Computed values

Task: estimate the r2SCAN-D4//ωB97X-D3(BJ) result for gaseous Mo(HCOO)(OH)I2 (remark: the singlet is spin-contaminated, so the true gap may be twice this).
Answer: energy of the singlet relative to the triplet 40.6 kJ/mol

Q: What does HSE06 + Boltzmann transport with a constant relaxation time give for Pd4La3 (space group R-3) (after r2SCAN structural relaxation) (remark: the same calculation in r2SCAN missed its lab check on Hall coefficients for a constant mean free path; the mean Hall coefficient's sign depends on the scattering that is assumed; so anisotropic that a polycrystal's value can lie far from the mean)?
A: The ordinary weak-field Hall coefficient at 295 K (negative if electron-like) (field along a) is 0.528 ×10⁻¹⁰ m³/C, the ordinary weak-field Hall coefficient at 295 K (negative if electron-like) (field along c) is 7.66 ×10⁻¹⁰ m³/C and the ordinary weak-field Hall coefficient at 295 K (negative if electron-like) (averaged over directions) is 2.91 ×10⁻¹⁰ m³/C.